According to r²SCAN, V4Ru5Pd [P4/mmm] has an ε′(633 nm) of 3.7 and an ε″(633 nm) of 43.
According to r²SCAN, PtZnSn [Pnma] has an ε′(633 nm) of -14 and an ε″(633 nm) of 8.0.
At the r²SCAN level, Zr5Ni2Ir [I4/mcm] shows an ε′(633 nm) of -2.4 and an ε″(633 nm) of 23.
At the r²SCAN level, TiFe4Pt [F-43m] shows an ε′(633 nm) of -3.4 and an ε″(633 nm) of 29.
At the r²SCAN level, PdAsSe [P21/c] shows an ε′(633 nm) of 5.1 and an ε″(633 nm) of 18.
According to r²SCAN, VW2Cr [Fm-3m] has an ε′(633 nm) of 4.4 and an ε″(633 nm) of 27.
According to r²SCAN, Sr2Pd2Ag [C2/c] has an ε′(633 nm) of -2.3 and an ε″(633 nm) of 12.
At the r²SCAN level, Ca2MgZn3Sn4 [P-4m2] shows an ε′(633 nm) of 11 and an ε″(633 nm) of 25.